DFT results

NEVPT2 predicts that orthorhombic Ra₂ScGaO₅ (Imma) has an energy of Cr³⁺'s ⁴T2 band of 1.56 eV and an energy of Cr³⁺'s ⁴T1(F) band of 2.54 eV.
NEVPT2 gives orthorhombic Al₅O₆(BO₃) (Cmc2₁) an energy of Cr³⁺'s ⁴T2 band of 2.29 eV and an energy of Cr³⁺'s ⁴T1(F) band of 3.36 eV.